Formula	Symmetry	Case	Functional	Remark	ΔE$_{f}$ [eV]
tetragonal VPd$_{14}$Ga	No. 123	neutral antisite vanadium on the Pd sublattice (site 5 of 5), 32-atom cell, chemical potentials of the pure elements	PET-OMAD-S (machine-learned potential)	-	-0.90
rhombohedral InGaN$_{2}$	No. 160	neutral antisite In on the Ga sublattice (In$_{Ga}$), 28-atom cell, chemical potentials of the pure elements	DFT-LDA	doubtful: it includes the strain energy of another functional's geometry	0.71
Ta2NbMoSe8	P-6m2	neutral Se vacancy (site 2 of 4), 36-atom cell, from the pure elements	rVV10	-	2.33
triclinic BiInTe$_{3}$	No. 2	neutral Bi vacancy (V$_{Bi}$), 30-atom cell, chemical potentials of the pure elements	r2SCAN+D3(BJ)	-	1.42
monoclinic SnPtS$_{3}$Se	No. 8	neutral antisite S on the Se sublattice (S$_{Se}$), 36-atom cell, chemical potentials of the pure elements	PET-OMAD-S+D3(BJ) (machine-learned potential)	doubtful: it relaxed to a cell whose proportions differ from the given one's by over 8%	-0.37
cubic FeCoGaSi	No. 216	neutral Ga vacancy (V$_{Ga}$), 32-atom cell, chemical potentials of the pure elements	DFT (PBEsol)	-	0.81
HfSi2O6	C2/c	neutral O vacancy (site 1 of 3), 36-atom cell, from the pure elements	DFT (PBEsol)	-	6.25
monoclinic Cd$_{7}$HgSe$_{7}$Te	No. 8	neutral Cd vacancy (V$_{Cd}$) (site 1 of 7), 32-atom cell, chemical potentials of the pure elements	r2SCAN meta-GGA	-	3.30
Cs2Te3	Immm	neutral Cs vacancy, 35-atom cell, Cs-rich	DFT (PBEsol)	-	2.52
tetragonal TaNb$_{2}$MoCo$_{12}$	No. 107	neutral antisite Ta on the Co sublattice (Ta$_{Co}$) (site 1 of 4), 32-atom cell, chemical potentials of the pure elements	r2SCAN meta-GGA	-	1.08
monoclinic In$_{3}$Ga$_{4}$AlSb$_{8}$	No. 8	neutral antisite Al on the Ga sublattice (Al$_{Ga}$) (site 3 of 4), 48-atom cell, chemical potentials of the pure elements	mBEEF	doubtful: it includes the strain energy of another functional's geometry	-0.20
tetragonal BaCu$_{2}$Sb$_{2}$	No. 129	neutral Sb vacancy (V$_{Sb}$) (4-fold site), 30-atom cell, chemical potentials of the pure elements	r2SCAN+SOC	doubtful: it includes the strain energy of another functional's geometry	0.79
trigonal AuCu$_{5}$Sn$_{3}$Bi$_{3}$	No. 156	neutral antisite Au on the Cu sublattice (Au$_{Cu}$) (site 1 of 5), 36-atom cell, chemical potentials of the pure elements	MACE-MPA-0 (machine-learned potential)	-	-0.37
monoclinic Ga$_{2}$Si$_{2}$O$_{7}$	No. 12	neutral antisite Si on the Ga sublattice (Si$_{Ga}$), 33-atom cell, chemical potentials of the pure elements	DFT (PBEsol)	-	0.14
orthorhombic Hf$_{2}$Ti$_{2}$Al$_{3}$	No. 65	neutral antisite Al on the Hf sublattice (Al$_{Hf}$), 28-atom cell, chemical potentials of the pure elements	DFT (PBEsol)	-	0.70
hexagonal BaSrPt$_{8}$B$_{2}$	No. 191	neutral antisite Pt on the B sublattice (Pt$_{B}$), 36-atom cell, chemical potentials of the pure elements	r2SCAN+D3(BJ)	doubtful: it includes the strain energy of another functional's geometry	3.00
Cr3GaC2	P63/mmc	neutral C vacancy, 48-atom cell, from the pure elements	r2SCAN meta-GGA	-	1.33
hexagonal Sc$_{5}$Ir$_{3}$	No. 193	neutral Ir vacancy (V$_{Ir}$), 32-atom simulation cell, Sc-rich chemical potentials	DFT (PBEsol)	-	0.12
trigonal Ba$_{3}$AlSn$_{2}$O$_{9}$	No. 164	neutral O vacancy (V$_{O}$) (next to 2 Sn), 30-atom cell, chemical potentials of the pure elements	HSE06 hybrid DFT	doubtful: it includes the strain energy of another functional's geometry	-0.78
tetragonal Ti$_{2}$Ru$_{3}$Ga	No. 123	neutral Ga vacancy (V$_{Ga}$), 24-atom cell, chemical potentials of the pure elements	r2SCAN meta-GGA	-	3.66
cubic YZr$_{3}$N$_{4}$	No. 221	neutral C in an interstitial position (C$_{i}$), 32-atom cell, chemical potentials of the pure elements	DFT (PBEsol)	doubtful	4.29
HfNi2Si2	P4/nmm	neutral Hf vacancy, 40-atom cell, from the pure elements	MACE-MPA-0 (machine-learned potential)	-	3.45
Ta2Nb5	C2/m	neutral Nb vacancy (next to 5 Nb and 3 Ta), 28-atom cell, Nb-rich	r2SCAN meta-GGA	-	2.99
monoclinic Hf$_{6}$TiC$_{5}$N$_{2}$	No. 8	neutral C vacancy (V$_{C}$) (site 1 of 5), 42-atom cell, chemical potentials of the pure elements	PET-OMat-S (machine-learned potential)	-	1.29